Calculated properties

Compound; System; Functional; Remark; Result
an In vacancy near the interface of pseudomorphic In0.5Ga0.5As on InP(001); 5.1 Å into the In0.5Ga0.5As from interface 1, at a site bonded to 4 As; HSE06; "one site in one model; this method missed its lab check"; Fermi-contact term A_iso for As-75, atom of highest spin density, q = -1 170.1 MHz
α-quartz SiO2(0001) slab at a geminal hydroxyl coverage of 9.7 OH/nm²; "etch step (*O)SiF3 + FNO(g) → *ONO + SiF4(g) (FNO breaking the last Si-O back bond; once the site has reacted with 1 HF), computational cell spanning 1.44 nm² in the surface plane"; HSE06-D3(BJ)//r2SCAN+rVV10 with a CCSD(T) cluster correction; "not checked against measurements; a better way to the gas may need less"; E_des of the gaseous product 0.41 eV
OH/H-terminated GaAs(110) (OH on every top Ga, H on every top As); etch step *Ga + *OH + HCl(g) + H2O(g) → *Ga-Cl + H2O(g) + H2O(g) (HCl turning OH into H2O, with H2O as the proton's relay), simulation cell with a 1.35 nm² cross-section parallel to the surface; rev-vdW-DF2//r2SCAN+rVV10; "not checked against measurements; a higher saddle may lie on the way; a lower path may exist; the saddle covers only a later part of the step; the saddle covers only part of the step; the saddle may be that of another motion; the surface is metastable, as it has a lower form"; backward barrier from the adsorbed product state 0.63 eV
bare, unpassivated (100) MgO; "N atom (bonded to 2 C and Sn, and to Mg of the surface; one of 3 alike) of intact adsorbed Sn(NMe2)4, at a coverage of 0.71/nm²"; HSE06 ΔSCF on r2SCAN+rVV10 geometries; its lab check passed, but had no case like this; EB(N 1s) (adsorbate-free surface E_vac = 0, calibrated to one experimental line) 402.82 eV